First-principles data

Q: What does HSE06 give for neutral Ca_{i} in Ca3SnSe4 in Cmmm (32-atom cell, from the pure elements) (remark: doubtful: it includes the strain energy of another functional's geometry)?
A: The defect formation energy is 1.20 eV.

Task: estimate the LDA result for neutral Sr_{i} in Sr2HfIrO6 in C2/m (30-atom cell, from the pure elements) (remark: doubtful: it includes the strain energy of another functional's geometry).
Answer: defect formation energy 1.22 eV

Task: estimate the r2SCAN result for neutral C_{i} in HfNi2Si3 in C2/m (48-atom cell, from the pure elements).
Answer: defect formation energy 2.23 eV

Task: estimate the r2SCAN result for neutral V_{Sn} (7-fold site) in Co3Sn7 in Im-3m (40-atom cell, Co-rich) (remark: doubtful).
Answer: defect formation energy -0.07 eV

Task: estimate the HSE06 result for neutral Se_{Mn} (7-fold site) in manganese selenide in R-3m (24-atom cell, Se-rich) (remark: not the ground state; doubtful: it includes the strain energy of another functional's geometry).
Answer: defect formation energy 3.13 eV

Task: estimate the HSE06 result for neutral Nb_{Mo} (next to 8 Mo) in NbMo8 in I4/mmm (27-atom cell, Nb-rich) (remark: doubtful: it includes the strain energy of another functional's geometry).
Answer: defect formation energy -0.45 eV

Task: estimate the r2SCAN result for neutral Ga_{Ti} in Ti2Ga in I4/mmm (27-atom cell, Ga-rich).
Answer: defect formation energy -0.57 eV

Q: What does HSE06 give for neutral Li_{i} in Rb2ZnGe in Cmcm (32-atom cell, from the pure elements) (remark: doubtful: it includes the strain energy of another functional's geometry)?
A: The defect formation energy is 1.24 eV.

Q: What does mBEEF give for neutral V_{S} (site 6 of 10) in Ta3NbMoS10 in R3m (45-atom cell, from the pure elements) (remark: doubtful: it includes the strain energy of another functional's geometry)?
A: The defect formation energy is 2.11 eV.

Q: What does r²SCAN+D3(BJ)-ATM give for neutral Ga_{As} (next to 3 B) in InGaB2As4 in P1 (32-atom cell, from the pure elements)?
A: The defect formation energy is 1.44 eV.

Task: estimate the r2SCAN result for a neutral Cu interstitial in SrCa2CuF8 in P-1 (36-atom cell, from the pure elements).
Answer: defect formation energy 1.49 eV

Q: What does LDA give for a neutral Cu interstitial in Na2CdSnCl6 in R3 (30-atom cell, from the pure elements) (remark: doubtful: it includes the strain energy of another functional's geometry)?
A: The defect formation energy is 1.79 eV.